amorphous In-Zn oxide (In:Zn = 1:5), O atom (bonded to 4 Zn; 2.96 Å from the defect) at interstitial H (charge -1; as H on metal; nearest metals Zn at 1.7 Å, Zn at 1.7 Å, Zn at 1.7 Å, Zn at 3.3 Å and Zn at 3.4 Å); LAK on r²SCAN geometries (remark: such values missed their lab check; a learned potential made the glass; usually not the lowest form at this charge; the sign means little, as η is near 1); ¹⁷O quadrupole coupling C_Q (eQV_zz/h): -1.80 MHz
amorphous In-Ga-Zn-O (In:Ga:Zn = 3:1:1), O atom (neighbours In at 2.11 Å (which has 5 O), In at 2.13 Å (6 O), In at 2.24 Å (5 O), In at 2.45 Å (7 O); 2.63 Å from the defect) at interstitial H (charge -1; as H on metal; nearest metals Zn at 1.6 Å, In at 2.0 Å, In at 2.7 Å, Ga at 3.1 Å and In at 3.4 Å); LAK on r²SCAN geometries (remark: such values missed their lab check; a learned potential made the glass; usually not the lowest form at this charge); ¹⁷O quadrupole coupling C_Q (eQV_zz/h): 2.84 MHz; EFG asymmetry parameter η: 0.77
amorphous oxide of In and Ga in the atomic ratio 1:1, O atom (bonded to 3 In and 1 Ga at 1.84 to 2.32 Å), no defects, quench #7; HSE06 on r²SCAN geometries (remark: such values missed their lab check; a learned potential made the glass); ¹⁷O quadrupole coupling C_Q (eQV_zz/h): -2.09 MHz
amorphous In-Ga-Zn-O (In:Ga:Zn = 2:1:2), O atom (bonded to 1 In and 2 Ga at 1.83 to 2.09 Å), no defects, quench #5; HSE06 on r²SCAN geometries (remark: such values missed their lab check; a learned potential made the glass); ¹⁷O quadrupole coupling C_Q (eQV_zz/h): 5.58 MHz
amorphous oxide of Ga and Zn in the atomic ratio 1:1, O atom (bonded to 2 Ga and 1 Zn; 2.92 Å from the defect) at an O vacancy holding one H (charge +1; as H on metal; the missing O was bonded to 2 Ga and 1 Zn; nearest metals Ga at 1.8 Å, Zn at 2.0 Å, Ga at 3.1 Å, Ga at 3.5 Å and Zn at 3.6 Å); r²SCAN (remark: such values missed their lab check; a learned potential made the glass); ¹⁷O quadrupole coupling C_Q (eQV_zz/h): 4.52 MHz; EFG asymmetry parameter η: 0.63
amorphous In-Ga-Zn-O (In:Ga:Zn = 10:1:1), O atom (bonded to 3 In; 3.05 Å from the defect) at interstitial H (charge +1; as a hydroxyl; nearest metals Zn at 2.5 Å, In at 2.8 Å, In at 2.9 Å, In at 3.0 Å and In at 3.0 Å); LAK on r²SCAN geometries (remark: such values missed their lab check; a learned potential made the glass; the structure isn't a minimum in HSE06; includes a lasting rearrangement of the glass); ¹⁷O quadrupole coupling C_Q (eQV_zz/h): 3.17 MHz
amorphous In-Ga-Zn oxide (In:Ga:Zn = 1:2:1), O atom (bonded to 2 Ga and 1 Zn; 3.81 Å from the defect) at an O vacancy (charge +2; the missing O was bonded to 1 In, 2 Ga and 1 Zn; nearest metals In at 2.2 Å, Ga at 2.3 Å, Ga at 2.3 Å, Zn at 2.4 Å and Ga at 3.2 Å); r²SCAN (remark: such values missed their lab check; a learned potential made the glass; includes a lasting rearrangement of the glass); ¹⁷O quadrupole coupling C_Q (eQV_zz/h): 5.66 MHz; EFG asymmetry parameter η: 0.34
amorphous In-Ga-Zn-O (In:Ga:Zn = 2:3:1), O atom (bonded to 1 In and 2 Ga; 2.97 Å from the defect) at an O vacancy holding two H (charge +2; as one H on metal and a hydroxyl; the missing O was bonded to 1 In and 2 Ga; nearest metals Ga at 1.8 Å, In at 2.2 Å, Ga at 2.5 Å, Ga at 3.4 Å and Ga at 3.8 Å); r²SCAN (remark: such values missed their lab check; a learned potential made the glass); ¹⁷O quadrupole coupling C_Q (eQV_zz/h): 4.35 MHz; EFG asymmetry parameter η: 0.27
amorphous In-Ga-Zn oxide (In:Ga:Zn = 2:1:3), O atom (bonded to 1 In, 1 Ga and 1 Zn; 2.91 Å from the defect) at an O vacancy holding one H (charge +1; as H on metal; the missing O was bonded to 2 In and 1 Ga; nearest metals In at 2.1 Å, In at 2.3 Å, Ga at 2.7 Å, Zn at 3.0 Å and Ga at 3.2 Å); HSE06 on r²SCAN geometries (remark: such values missed their lab check; a learned potential made the glass; includes a lasting rearrangement of the glass); ¹⁷O quadrupole coupling C_Q (eQV_zz/h): 5.56 MHz
amorphous In-Ga-Zn oxide (In:Ga:Zn = 1:4:1), O atom (bonded to 1 Ga and 2 Zn at 1.90 to 1.98 Å), defect-free, quenched sample 3; HSE06 on r²SCAN geometries (remark: such values missed their lab check; a learned potential made the glass); ¹⁷O quadrupole coupling C_Q (eQV_zz/h): 3.73 MHz
amorphous InGaZnO4 of low density (4.75 g/cm³), O atom (bonded to 1 In and 2 Ga; 3.71 Å from the defect) at an O vacancy holding two H (charge 0; as two H on metals; the missing O was bonded to 2 In, 1 Ga and 1 Zn; nearest metals In at 2.0 Å, Ga at 2.3 Å, Zn at 2.6 Å, In at 2.6 Å and Zn at 3.5 Å); r²SCAN (remark: such values missed their lab check; a learned potential made the glass; includes a lasting rearrangement of the glass); ¹⁷O quadrupole coupling C_Q (eQV_zz/h): 4.92 MHz; EFG asymmetry parameter η: 0.48
amorphous In-Ga-Zn-O (In:Ga:Zn = 3:2:1), O atom (bonded to 1 In, 1 Ga and 1 Zn; 2.92 Å from the defect) at an O vacancy holding one H (charge -1; as H on metal; the missing O was bonded to 2 In and 2 Ga; nearest metals Ga at 1.7 Å, Ga at 1.9 Å, In at 2.9 Å, In at 3.4 Å and In at 3.4 Å); LAK on r²SCAN geometries (remark: such values missed their lab check; a learned potential made the glass; it may ionize in a larger cell; metals trap two of the electrons, and in HSE06 such forms are almost never as stable as charge +1; includes a lasting rearrangement of the glass); ¹⁷O quadrupole coupling C_Q (eQV_zz/h): 3.72 MHz
amorphous oxide of In and Ga in the atomic ratio 3:1, O atom (bonded to 1 In and 3 Ga; 3.38 Å from the defect) at an O vacancy (charge +2; the missing O was bonded to 3 In and 1 Ga; nearest metals In at 2.0 Å, In at 2.0 Å, Ga at 2.2 Å, In at 2.6 Å and Ga at 3.7 Å); LAK on r²SCAN geometries (remark: such values missed their lab check; a learned potential made the glass); ¹⁷O quadrupole coupling C_Q (eQV_zz/h): 2.76 MHz
glassy In2O3, O atom (bonded to 4 In; 2.91 Å from the defect) at interstitial H (charge -1; as a hydroxyl; nearest metals In at 2.5 Å, In at 2.6 Å, In at 2.7 Å, In at 2.8 Å and In at 2.9 Å); LAK on r²SCAN geometries (remark: such values missed their lab check; a learned potential made the glass; it may ionize in a larger cell; metals trap two of the electrons, and in HSE06 such forms are almost never as stable as charge +1; includes a lasting rearrangement of the glass); ¹⁷O quadrupole coupling C_Q (eQV_zz/h): 1.67 MHz
amorphous oxide of In and Ga in the atomic ratio 2:1, O atom (bonded to 3 In and 1 Ga; 3.55 Å from the defect) at an O vacancy holding one H (charge -1; as H on metal; the missing O was bonded to 4 In; nearest metals In at 2.0 Å, In at 2.2 Å, In at 2.4 Å, In at 2.6 Å and Ga at 3.4 Å); r²SCAN (remark: such values missed their lab check; a learned potential made the glass; it may ionize in a larger cell; metals trap two of the electrons, and in HSE06 such forms are almost never as stable as charge +1; includes a lasting rearrangement of the glass); ¹⁷O quadrupole coupling C_Q (eQV_zz/h): 2.42 MHz; EFG asymmetry parameter η: 0.85
amorphous In-Zn oxide (In:Zn = 5:1), O atom (bonded to 4 In; 3.45 Å from the defect) at an O vacancy (charge +2; the missing O was bonded to 4 In; nearest metals In at 2.1 Å, In at 2.4 Å, In at 2.6 Å, In at 3.1 Å and In at 3.1 Å); HSE06 on r²SCAN geometries (remark: such values missed their lab check; a learned potential made the glass); ¹⁷O quadrupole coupling C_Q (eQV_zz/h): -3.11 MHz